DFT results

## the reaction RuCp2* → Ru(Cp)* + (Cp)* on Ru(0001) precovered with 10.1 O per nm², 1.59 nm² cell
optB88-vdW//rev-vdW-DF2 results
remark: the same calculation in rev-vdW-DF2 missed its lab check on clean surfaces' barriers; DFT didn't follow the whole path
apparent activation energy relative to the gas-phase reactant: 0.77 eV

## surface decomposition of C2H6* to C2H5* + H* on the Si termination of tetragonal-phase MoSi2(112)
RPBE//rev-vdW-DF2 results
apparent activation energy relative to the gas-phase reactant: 1.65 eV

## reaction Rh(EtCp)(chd)* → Rh(EtCp)* + chd* on Rh(111), chd: 1,3-cyclohexadiene
RPBE//rev-vdW-DF2 results
remark: a much lower path may exist; DFT didn't follow the whole path
apparent activation energy relative to the gas-phase reactant: 3.33 eV

## the reaction MoCl5* → MoCl4* + Cl* on Mo(110) precovered with 3.6 CH3 per nm², 1.12 nm² cell
optB88-vdW//rev-vdW-DF2 results
remark: the same calculation in rev-vdW-DF2 missed its lab check on clean surfaces' barriers; the saddle has no imaginary mode on a rigid slab; the layer rearranges into a higher form than its reference, and a lower one may exist
apparent activation energy relative to the gas-phase reactant: -6.01 eV

## *C2H4 → *CH2CH + *H on CH*-precovered Ir(111), 7.8 CH* nm⁻², 1.03 nm² cell
RPBE//rev-vdW-DF2 results
remark: any barrier to entering the layer is left out
apparent activation energy relative to the gas-phase reactant: 0.65 eV